Calculated properties

compound	space group	case	theory	remark	result
Ca-La-Au compound Ca2LaAu2	-	(101)-oriented film, around 8 Å in thickness, indices relative to the ordered structure's axes, outermost Ca exchanged for Mg	DFT-PBEsol	-	theoretical band gap 0.00 eV
Zr-Pt-Hg-Au compound ZrPt4Hg3Au	Fmm2	-	DFT-PBEsol	doubtful: the cell and its end members may not have kept one structure	energy of mixing from ZrPt4Au4 and ZrPt4Hg4 in the I4/mmm structure 4.234 meV/atom
ordered Mg0.75Zn0.25O	C2/c	copper-on-zinc substitution, site fraction 1/4	PBEsol+U+D3(BJ)	-	net spin moment of the cell 1 μB; largest spin moment on one atom 0.715 μB
Zr3SiO	Cmcm	-	DFT-r2SCAN	-	lattice constant a 3.507 Å; lattice constant b 11.06 Å; lattice constant c 8.507 Å; density 6.398 g/cm³; mean distance to the nearest neighbour 2.377 Å; shortest distance between two atoms 2.224 Å
Pd-Cu compound PdCu4	C2/m	-	DFT-r2SCAN	-	density of states within about 0.4 eV of the Fermi level 0.306 states/eV per atom
LiPoO2Br	P21/m	-	HSEsol	-	theoretical smallest direct gap 4.405 eV
platinum tin molybdenum sulfide (PtSnMoS6)	P312	nanosheet, 3-layer	r2SCAN+rVV10	doubtful: the cells may differ in a second way, such as a distortion that only some of them made, so their differences needn't come from the stated change	ionization potential 5.94 eV
Zr-Ti-Pd compound ZrTiPd	P4/mmm	neutral zirconium vacancy, relative to the pure elements, supercell of 54 atoms	MS-PBEl	doubtful: it includes the strain energy of another functional's geometry	formation energy 3.34 eV
Hf3S2Se3Te	Cm	sheet, 1 layer	r2SCAN+D3(BJ)	-	cleavage energy 0.31 J/m²
ordered InSe0.5S0.5	Imm2	neutral indium vacancy (site 1 of 4), relative to the pure elements, supercell of 32 atoms	r2SCAN+D3(BJ)	-	formation energy 2.99 eV
Ir-Cu compound Ir3Cu	P4/mmm	neutral copper-on-iridium antisite (next to 12 Ir), 32-site supercell	DFT (LDA)	-	density of states within about 0.4 eV of the Fermi level 0.889 states/eV per atom
CoPtCu4Al	Pm	-	MACE-MPA-0 (machine-learned potential)	-	shear modulus (Hill average) 58.73 GPa; Young's modulus (Hill average) 155.3 GPa; highest zone-centre vibration of the computed cell 401.8 cm⁻¹; energy of mixing from Pt2Cu4Al and Co2Cu4Al in the R3m structure -2.373 meV/atom; Poisson's ratio (Hill average) 0.322; longitudinal speed of sound in a polycrystal 4.765 km/s
LaAuSi	P63/mmc	-	TASK	-	density of states within about 0.4 eV of the Fermi level 0.378 states/eV per atom
Al5Se8	-	(001) film, about 10 Å thick, with S for the outermost Se	DFT-r2SCAN	-	work function 5.74 eV
Ba2Se3S	P1	neutral Se vacancy (site 2 of 3), 36-atom cell, from the pure elements	DFT-r2SCAN	-	formation energy 0.79 eV
Co-Cu-Al compound Co3Cu4Al	P3m1	platinum-on-cobalt substitution (site 2 of 3), with 16.7% platinum	DFT-r2SCAN	-	density of states within about 0.4 eV of the Fermi level 0.540 states/eV per atom; spin polarisation near the Fermi level -48.99 %; net spin moment of the cell 9.554 μB; largest spin moment on one atom 2.082 μB
Rh-Sn compound Rh3Sn	P6_3/mmc	neutral rhodium-on-tin antisite, 24-site supercell	DFT-HSE06	-	density of states within about 0.4 eV of the Fermi level 0.663 states/eV per atom
LaRhNiSnAs (101) surface	P4/nmm	film thickness 11.9 Å	r2SCAN+rVV10	-	work function 3.29 eV
YFe2BSi	I4mm	-	PET-OMat-S (machine-learned potential)	-	formation energy -0.50 eV per atom
lithium magnesium hydride (LiMgH3)	R-3	(11-20) facet, film thickness 7.4 Å	DFT-PBEsol	-	ionization potential 5.32 eV
francium lithium magnesium telluride (FrLiMgTe2)	I-4m2	(100) facet, film thickness 6.9 Å	DFT-HSE06	doubtful: the cells may differ in a second way, such as a distortion that only some of them made, so their differences needn't come from the stated change	ionization potential 4.74 eV
lanthanum yttrium scandium oxide (La2Y2Sc2O9)	Cm	titanium-on-yttrium substitution (5-fold site), site fraction 1/4	DFT-r2SCAN	-	mean distance from the doped site to its 5 nearest neighbours 1.919 Å; change in volume per atom 4.878 %
V-Ir compound VIr3	P6_3/mmc	(0001) facet, film thickness 4.3 Å	DFT-PBEsol	-	density of states within about 0.2 eV of the Fermi level 1.271 states/eV per atom
CaHOF	Pmn2_1	-	DFT-PBEsol	-	theoretical band gap 5.12 eV